First-principles data

| formula | symmetry | system | theory | result |
|---|---|---|---|---|
| La3 P1 Se5 Th1 | P2₁/m | - | r²SCAN+rVV10 | E_f -2.19 eV atom⁻¹ |
| Si16Sb8As30Te9 | P-3 | no spin | r²SCAN+rVV10 | bulk modulus B 31 GPa |
| Bi1 Hf2 Ir2 Pb1 | P-4m2 | - | r²SCAN | average volume per atom 22.0 Å^3/atom |
| Cs3 O18 Sb5 Zn4 | P-1 | - | HSE06 | calculated energy band gap 3.71 eV |
| O4 Po1 Pt1 | Pbcn | - | r²SCAN+rVV10 | mass density 10.52 g/cm3; ΔE vs. competing phases 42 meV/atom; energy of cohesion 4.20 eV atom⁻¹ |
| SrBeSiO4 | I-4 | - | HSE06 | calculated smallest direct band-gap energy Eg,dir 6.87 eV |
| I1 Pu1 Se1 | Pmmn | - | r²SCAN+rVV10 | E_f -1.66 eV atom⁻¹ |
| Cu1 Li1 Mg1 S2 | P-3m1 | - | r²SCANh | average volume per atom 15.5 Å^3/atom |
| Mo4NiP | P4/mcc | - | r²SCAN | mass density 9.40 g/cm3; ΔE vs. competing phases 105 meV/atom; energy of cohesion 5.28 eV atom⁻¹; DOS at the Fermi level 0.65 per eV per atom |
| Mg13TlPb5 | P3m1 | - | GGA-PBEsol | net magnetization 0.00 μB/atom |
| Ca1 Na1 O3 Sc1 | C2/m | - | r²SCAN | net magnetization 0.00 μB/atom |
| Zr2Sn3O10 | C2/m | - | HSE06 | calculated energy band gap 4.98 eV |
| Ba1 Mg1 P2 Zn1 | P-3m1 | - | r²SCAN | E_f -0.96 eV atom⁻¹ |
| Co6 Ge3 Ta1 Ti2 | I4/mmm | - | r²SCAN | maximum magnetic moment on an individual atom 1.28 μB; μ_0M_s 0.54 T; absolute value of the spin polarization at EF 100 %; energy of the lowest non-ferromagnetic order relative to the ferromagnetic state 42 meV per magnetic atom |
| Ba2 Mn1 O6 Si1 | P2₁/m | - | r²SCAN+U | E_f -2.88 eV atom⁻¹ |
| B1 Mg2 O5 Sc1 | Pm | - | r²SCAN | net magnetization 0.00 μB/atom |